slab model of the monoclinic ZrO2 (-111) surface (P21/c, free-standing, 6 cation layers), 2 Al_Zr and 1 V_O in a bare 2×1 cell of 89 Å², dopants in the first subsurface cation layer | PBEsol on r2SCAN+rVV10 geometries (remark: the same calculation in r2SCAN+rVV10 missed its lab check) | segregation energy from the film's middle (negative if favorable): -0.239 eV per Al